First-principles data

According to r2SCAN+SOC, AuCu$_{3}$ (I4/mmm) has an electronic DOS in a window of about ±0.4 eV centered on the Fermi energy of 0.288 states/eV per atom.

According to optB86b-vdW, a Tl$_\text{In}$ center (11-fold site) in Pd$_{2}$In$_{3}$ (P-3m1) (1 in every 27 substituted) has an electronic DOS in a window of about ±0.4 eV centered on the Fermi energy of 0.285 states/eV per atom.

At the rMS-RPBEl level, Ti$_{4}$AuAsN$_{2}$ (P-6m2) shows an electronic DOS in a window of about ±0.4 eV centered on the Fermi energy of 0.481 states/eV per atom.

According to r²SCAN, a neutral As-on-Ti antisite in Ti4As3 (I-43d) (28-atom cell) has an electronic DOS in a window of about ±0.4 eV centered on the Fermi energy of 0.682 states/eV per atom.

According to LDA, Cl substituting for Te in Zr7Te (Fm-3m) (1 in 4) has an electronic DOS in a window of about ±0.4 eV centered on the Fermi energy of 1.244 states/eV per atom.

According to optB88-vdW, La$_{6}$Sc$_{3}$Pd$_{2}$Ir$_{10}$Sb$_{9}$ (C222) (near configuration) has an electronic DOS in a window of about ±0.4 eV centered on the Fermi energy of 0.661 states/eV per atom.

At the r²SCAN level, a S$_\text{Se}$ center in Cu$_{3}$AsSe$_{4}$ (I-42m) (1 in every 16 substituted) shows an electronic DOS in a window of about ±0.4 eV centered on the Fermi energy of 0.341 states/eV per atom.

At the GGA-PBEsol level, a neutral P vacancy in BaAuP (P-3m1) (54-atom cell) shows an electronic DOS in a window of about ±0.4 eV centered on the Fermi energy of 0.269 states/eV per atom.